DFT results

crystal & case & theory & remark & solute binding energy relative to a substitutional site in bulk Ir, negative if bound [eV] \\
\hline
O solute atom at the [001] symmetric tilt Σ5 (310) grain boundary in face-centred cubic Ir & substituting for Ir on the boundary plane, one solute atom per 0.94 nm² & DFT (r2SCAN) & this method missed its lab check; the solute relaxes over 1 Å off that site & -1.08 \\
Mn segregant at the Ti-terminated Ir(111)/TiN(111) coincidence interface & substituting on the most open Ir site, one solute atom per 1.02 nm², matched at 16:13 surface cells, rotated by 13.9°, TiN strained by 0.8% and 0.8% & DFT (r2SCAN) & not checked against measurements; an idealized interface, with no sites tried inside the TiN & 0.73 \\